Calculated properties

compound, symmetry, method, remark, result, measured
ordered Hf₀.₂₅Zr₀.₇₅O₂, Pmmm, r²SCAN, -, calculated density 6.291 g/cc; avg. NN distance rNN 2.094 Å; length of lattice vector a 3.246 Å; unit-cell edge length b 6.864 Å; c lattice constant 6.873 Å; mean Zr-site bond distance (CN = 6) 2.104 Å, -
Cd3PSb, Pmm2, PBEsol, -, calculated density 6.194 g/cc; avg. NN distance rNN 2.712 Å; length of lattice vector a 4.298 Å; unit-cell edge length b 4.550 Å; c lattice constant 6.718 Å; average first-shell bond length around the Cd site 2.953 Å, -
NdSH, P4/nmm, PBE, -, calculated density 5.927 g/cc; avg. NN distance rNN 2.549 Å; length of lattice vector a 3.967 Å; c lattice constant 6.313 Å; mean Nd-site bond distance (CN = 4) 2.395 Å, -
BaTiO3, R-3, PBE, -, calculated density 5.202 g/cc; avg. NN distance rNN 2.059 Å; length of lattice vector a 5.497 Å; c lattice constant 17.06 Å; mean Ba-site bond distance (CN = 6) 2.740 Å, "BaTiO3 (tetragonal, P4mm): density 6000 kg/m³"
Ta₂AgSb₃, P-4m2, PBEsol, -, calculated density 11.36 g/cc; avg. NN distance rNN 2.826 Å; length of lattice vector a 3.830 Å; c lattice constant 8.322 Å; mean Ta-site bond distance (CN = 9) 2.904 Å, -
RuHfN₂, P-6m2, PBE, -, calculated density 11.45 g/cc; avg. NN distance rNN 2.241 Å; length of lattice vector a 3.030 Å; c lattice constant 5.614 Å; mean Ru-site bond distance (CN = 6) 2.239 Å, -
SnSSe, R3m, PBE+D3(BJ), -, calculated density 5.631 g/cc; avg. NN distance rNN 2.712 Å; length of lattice vector a 3.730 Å; c lattice constant 16.87 Å; mean Sn-site bond distance (CN = 6) 2.728 Å, -
nickel, -, PBEsol, doubtful, calculated density 9.392 g/cc, density 8.902 g/cm³ (at STP)
WMoSe6, P4/mmm, PBE, -, calculated density 5.168 g/cc; avg. NN distance rNN 2.468 Å; length of lattice vector a 6.998 Å; c lattice constant 4.945 Å; mean Se-site bond distance (CN = 2) 2.473 Å, -
WMgSr₂Se₆, I4/m, PBEsol, -, calculated density 5.795 g/cc; avg. NN distance rNN 2.635 Å; length of lattice vector a 6.769 Å; c lattice constant 10.72 Å; mean Se-site bond distance (CN = 2) 2.575 Å, -
BiNaO₂, P2₁/m, PBE, doubtful, calculated density 5.721 g/cc; length of lattice vector a 6.873 Å; c lattice constant 7.019 Å, -
B1 magnesium selenide, -, PBE, -, calculated density 4.113 g/cc; avg. NN distance rNN 2.752 Å; length of lattice vector a 5.504 Å; mean Mg-site bond distance (CN = 6) 2.752 Å, "density 4.2 g/cm³ (rock salt), a = 5.462 Å (rock salt)"